Compound  Symmetry  System  Theory  Remark  Work function [eV]  experiment
C49 TiSi2  Cmcm  (110) surface, 6.8 Å film  r2SCAN meta-GGA  -  3.33  TiSi2 (Fddd): work function 3.95 eV
Cu2PS4  I-42m  (101) surface, 13.8 Å film  rMS-RPBEl  -  5.62  -
TaHfC2  P4/nmm  (101) surface, 9.0 Å film  DFT (PBEsol)  -  4.27  -
SnTiZr  -  thin film exposing the (001) face, about 8 Å thick (on the ordered crystal's own axes), with Ga for the outermost Sn  HSE12  doubtful: this k-mesh is coarse for a metal  3.47  -
La2Sr  I4/mmm  (110) surface, 13.2 Å film  DFT (PBEsol)  -  2.78  -
TaTiO4  P2/c  (001) surface, 7.5 Å film  optB88-vdW  -  3.91  -
Pd3Te2  R32  (0001) surface, 7.9 Å film  HISS  -  5.50  -
V3Ir  Fm-3m  (110) surface, 10.5 Å film  vdW-DF-cx  -  4.88  -
VZr2CN2  Imm2  (010) surface, 6.7 Å film  r2SCAN meta-GGA  -  2.89  -
Au4Pd2Sr  I4/mmm  (100) surface, 3.5 Å film  HISS  doubtful  5.29  -
Hf2N  Pnnm  (001) surface, 6.4 Å film  optB88-vdW  -  3.54  -
Y3Pd2Zn  P-3m1  (10-10) surface, 12.8 Å film  DFT (PBEsol)  -  3.27  -
Zn2Ti3O  P4_132  (001) surface, 5.1 Å film  WC  -  3.15  -
Sn2ZnPdSr  -  thin film exposing the (100) face, about 9 Å thick (on the ordered crystal's own axes), with Ni for the outermost Pd  HSE12s+SOC  -  3.83  -
Sn2Se3Te  Pm  sheet, 2 layers  rVV10  doubtful  5.66  -
GaZr4Si  P4/mcc  (101) surface, 6.2 Å film  r2SCAN meta-GGA  -  3.40  -
Ni2CoV3  P4/mmm  (110) surface, 7.1 Å film  HSE06 hybrid DFT  -  4.33  -
Sc3Se  -  thin film exposing the (001) face, about 8 Å thick  AM05  -  2.22  -
Cu2Ag3  P4mm  (110) surface, 4.0 Å film  r2SCAN meta-GGA  doubtful  4.48  -
PdIrNb2  -  thin film exposing the (110) face, about 8 Å thick, with Ti for the outermost Nb  DFT (PBEsol)  -  4.18  -
MoPt4  I4/mmm  (110) surface, 7.7 Å film  r2SCAN+SOC  -  5.15  -
Ga2Y4N  -  thin film exposing the (001) face, about 15 Å thick (on the ordered crystal's own axes), with Sc for the outermost Y  r2SCAN meta-GGA  -  3.04  -
Al3AgNi2  P4/mmm  (110) surface, 8.1 Å film  r2SCAN meta-GGA  -  4.68  -
Pt2Al  Pnma  (100) surface, 10.8 Å film  DFT (PBEsol)  -  4.74  -